Calculated properties

The reaction O-H* + HfCp(OMe)3 → O-Hf(C5H5)(OMe)2* + MeOH (HfCp(OMe)3 = (cyclopentadienyl)trimethoxohafnium) at a full inhibitor layer of aniline (bound by aniline + OH* → C6H6N* + H2O; 4.2 per nm²), less one molecule per cell, on amorphous HfO2 with 6.7 OH per nm² (1.19 nm² cell) was studied in rev-vdW-DF2//r2SCAN+rVV10 (remark: not checked against measurements; one patch of a glass that a learned potential made), where its reaction energy (from the separated reactants to the adsorbed products) equals -0.89 eV and its reaction energy (from the separated reactants to the separated products) equals -0.46 eV.
HfCl4 adsorbed on a full inhibitor layer of acetic acid (bound by AcOH → C2H3O2* + ½ H2; 5.6 per nm²), less one molecule per cell, on bare TiN(100) slab (cell footprint 1.78 nm²) was studied in r2SCAN+rVV10 (remark: not checked against measurements), where its molecular adsorption energy (negative if bound) equals -2.22 eV.
The reaction O-H* + MoCl5 → O-MoCl4* + HCl at a full inhibitor layer of (dimethylamino)trimethylsilane (bound by SiMe3(NMe2) + H* → SiC3H9* + C2H7N; 2.5 per nm²), less one molecule per cell, on α-cristobalite SiO₂(101) surface with a single-silanol density of 4.9 nm⁻² (cell footprint 1.63 nm²) was studied in rev-vdW-DF2//r2SCAN+rVV10 (remark: not checked against measurements), where its reaction energy (from the separated reactants to the adsorbed products) equals -0.31 eV and its reaction energy (from the separated reactants to the separated products) equals -0.32 eV.
The reaction [C4H6O2]H* + RuO4 → [C4H6O2]ORuO2(OH)* at a full inhibitor layer of butanoic acid (bound by nPrCOOH → C4H7O2* + ½ H2; 6.3 per nm²) on bare ruthenium(0001) (1.57 nm² supercell, gas pressure 10 Pa) was studied in transition-state theory on optB88-vdW//r2SCAN+rVV10 (remark: not checked against measurements; an unconfirmed saddle; the adsorbed precursor is ionized, so this holds only at about one per cell; with estimated vibrations), where its log10 of the net rate per site in s⁻¹, ignoring competing reactions (150 °C) equals -7.3, its log10 of the net rate per site in s⁻¹, ignoring competing reactions (250 °C) equals -6.1 and its log10 of the net rate per site in s⁻¹, ignoring competing reactions (350 °C) equals -5.2.
Within transition-state theory on optB88-vdW//r2SCAN+rVV10, WOCl4 adsorbed on a full inhibitor layer of (dimethylamino)trimethylsilane (bound by SiMe3(NMe2) → SiC5H14N* + ½ H2; 2.0 per nm²), less one molecule per cell, on bare tungsten(110) (cell footprint 1.48 nm²) (remark: not checked against measurements; with estimated vibrations) is found to have a Arrhenius activation energy of molecular desorption (400 °C) of 4.05 eV, a log10 of the rate constant of molecular desorption in s⁻¹ (250 °C) of -21.4, a log10 of the rate constant of molecular desorption in s⁻¹ (400 °C) of -12.6 and a log10 of the rate constant of molecular desorption in s⁻¹ (550 °C) of -7.1.
Within optB88-vdW//r2SCAN+rVV10, the reaction Hf(NMe2)4 → Hf(NMe2)3* + NMe2* (Hf(NMe2)4 = tetrakis(dimethylamido)hafnium) at a full inhibitor layer of isopropanol (bound by iPrOH → C3H7O* + ½ H2; 3.4 per nm²), less one molecule per cell, on bare copper(111) (cell footprint 1.48 nm²) (remark: not checked against measurements; an unconfirmed saddle; the inhibitors move aside, over an unknown barrier) is found to have a transition-state energy (relative to the separated reactants) of 0.36 eV and an activation barrier (from the adsorbed state) of 1.49 eV.
Within r2SCAN+rVV10, the reaction N-H* + Ru(tmm)(CO)3 → N-Ru(CO)3(tmm·H)* (Ru(tmm)(CO)3 = tricarbonyl(trimethylenemethane)ruthenium) at a full inhibitor layer of pinacolborane (bound by HBpin + H* → BC6H12O2* + H2; 1.7 per nm²) on a-Si₃N₄ with 4.3 NH₂/nm² and 4.3 NH/nm² (cell footprint 1.16 nm²) (remark: one patch of a glass that a learned potential made; the slab has a lower form) is found to have a Bader charge of the reacting N atom at the transition state of -1.56 e, a Bader charge of the reacting H atom at the transition state of 0.41 e, a Bader charge of the reacting Ru atom at the transition state of 0.93 e and a Bader charge of the reacting C atom at the transition state of -0.10 e.
RuO4 adsorbed on Si₀.₅Ge₀.₅(100) surface in which each Si–Ge dimer has OH on Si and H on Ge, with the OH alternating between the two sides of the row (cell footprint 1.22 nm²) was studied in r2SCAN+rVV10 (remark: not checked against measurements; a lower, reacted state exists; an electron probably moves on adsorption; one random arrangement of the alloy), where its molecular adsorption energy (negative if bound) equals -0.83 eV.